- Cu, -1.6% biaxial strain in the (001) plane: vdW-DF-cx resistivity times mean free path, ρλ (in the basal plane) 6.539 10⁻¹⁶ Ω m², resistivity times mean free path, ρλ (along c) 6.405 10⁻¹⁶ Ω m², energy relative to the unstrained cell 2.141 meV/atom, mean in-plane stress, positive in tension -2.370 GPa